DFT results

With GGA-PBE, we obtain for SRO (100) (Pnma, orthorhombic) (slab thickness = 11.0 Å) an electronic DOS in a window of about ±0.2 eV centered on the Fermi energy of 0.957 states/eV per atom.
Calculations on neutral N on the Al site (next to 1 C and 3 N) in Al<sub>6</sub>C<sub>3</sub>N<sub>2</sub> (R-3m, rhombohedral) (33 atoms per supercell, pure elements as reference) with PET-OMat-S (machine-learned potential) yield a defect formation enthalpy ΔH<sub>f</sub> of 5.02 eV.
Calculations on wurtzite magnesium oxide with GGA-PBEsol yield a formation enthalpy of -2.67 eV per atom. In the lab, MgO (NaCl type, Fm-3m) shows a formation enthalpy of -601.7 kJ/mol (298 K).
Calculations on Cs<sub>2</sub>HgI<sub>6</sub>Pd (I4/mmm, tetragonal) with DFT-LDA yield a calculated widest gap in the density of states around E<sub>F</sub> of 0.862 eV and a calculated energy gap between occupied and unoccupied states of 0.862 eV.